Calculated properties

With r²SCAN+rVV10, we obtain for one H2 molecule on free-standing monolayer 1H-WS2 with a vacancy of one W and three of its S neighbours (cut from the upper face) (physisorbed at its equilibrium site on the upper side) (remark: the defect has reconstructed, with an atom moved to another site; the molecule can also react with the sheet) a H-H bond distance in the molecule of 0.744 Å, a maximum atomic displacement in the sheet of 0.01 Å and a total spin moment Ms of 0.00 Bohr magnetons.